Simulation summary

[r²SCAN] Sr2CuPtO6 (I4/m): E_f = -1.6 eV/atom
[r²SCAN] Sc2Hf5O13 (P1): E_f = -3.8 eV/atom
[HSE] Cs2Al2Sb2O7 (P-3m1): E_f = -2.1 eV/atom
[GGA-PBE] Li3AlSb2 (I-42d): E_f = -0.5 eV/atom
[r²SCAN] AgNiF3 (R-3c): E_f = -1.8 eV/atom
[r2SCAN+U] ScCrF5 (C2/c): E_f = -3.6 eV/atom
[r2SCAN+rVV10] BaLa2MnSe5 (I4/mcm): E_f = -2.1 eV/atom
[r2SCAN+D4] NH4PI4 (P-1): E_f = -0.3 eV/atom
[r2SCAN+rVV10] K2HgIBr3 (P21): E_f = -1.3 eV/atom
[r2SCAN+U] Na2CaCrO4 (Pmn21): E_f = -2.3 eV/atom
[GGA-PBE] Heusler Co2FeIn: E_f = 0.1 eV/atom
[r²SCAN] Y4Cu3Al5 (Amm2): E_f = -0.4 eV/atom
[r²SCAN] Na2Cu2ZnTe3 (P63mc): E_f = -0.6 eV/atom
[GGA-PBE] Lu3GaO6 (P21/c): E_f = -3.0 eV/atom
[HSE] Ba8Mn13Pd3O40 (P2/m): E_f = -1.8 eV/atom
[r2SCAN+rVV10] K2MnTe2 (I-42d): E_f = -1.0 eV/atom
[r²SCAN] LiMgAuSn (F-43m): E_f = -0.4 eV/atom
[GGA-PBE] Y2Co7 (R-3m): E_f = -0.1 eV/atom
[r²SCAN] NaLiSe (Pnma): E_f = -1.4 eV/atom
[r2SCAN+U] Li2V2O5(SO4) (Cm), ISPIN = 1: E_f = -2.1 eV/atom
[r²SCAN] Rb2KIrO6 (C2/m): E_f = -1.1 eV/atom
[r²SCAN] BaU2TiN5 (Immm): E_f = -1.6 eV/atom
[HSEsol] Al2Se3 (Pna21): E_f = -1.0 eV/atom [expt.: Al2Se3 (monoclinic, Cc): formation enthalpy = -1.175 eV/atom (298.15 K)]
[r2SCAN+rVV10] LiFeF4 (I41md): E_f = -2.8 eV/atom